{"compound": "a-Zn2SiO4", "system": "reaction Si-O + HF → Si-F + H-O of one molecule with one Si-O bond, at one 1.6 Å bond picked for a low transition state, with the attacked Si bonded to 4 O, and the leaving O to 1 Si and 1 Zn at an angle of 109° to the bond, before the molecule comes", "method": "r2SCAN+rVV10", "remark": "a learned potential made the glass", "net atomic charge on the attacked Si (Bader) [e]": 3.22, "Bader charge q(O) of the leaving atom [e]": -1.50}
{"compound": "β-Si3N4(0001) surface terminated with 6.0 F and 6.0 NH per nm²", "system": "etch step (*N)SiF3 + CHF3(g) → *N(CHF2) + SiF4(g) (CHF3 breaking the last Si-N back bond; once the site has reacted with 2 HF), 1.50 nm^2 surface supercell", "method": "r2SCAN+rVV10", "remark": "not checked against measurements; a better way to the gas may need less", "energy to desorb the gaseous product [eV]": 0.36}
{"compound": "TaB", "space_group": "Cmcm", "method": "HSE06", "remark": "not checked against measurements", "ρλ along the a axis at constant λ [×10⁻¹⁶ Ω m²]": 19.4, "ρ₀λ product along b (constant mean free path approximation) [×10⁻¹⁶ Ω m²]": 13.2, "ρλ along the c axis at constant λ [×10⁻¹⁶ Ω m²]": 13.0, "(ρ₀λ)_avg, average over transport directions, constant mean free path [×10⁻¹⁶ Ω m²]": 14.7}
{"compound": "Mo", "space_group": "#229", "system": "fully relaxed (123)[11-1] shear deformation", "method": "r2SCAN", "shear-induced dilatation at 21% shear strain [%]": 1.8, "shear-induced dilatation at 24.5% shear strain [%]": 2.2, "shear-induced dilatation at 26.2% shear strain [%]": 2.5, "shear-induced dilatation at 28% shear strain [%]": 2.6}